We ran rev-vdW-DF2 on SbI3 (space group Immm) and found that its formation energy is -0.28 eV per atom. Experimentally, SbI3 (hexagonal, R-3) has a formation enthalpy of -100.4 kJ/mol (298 K).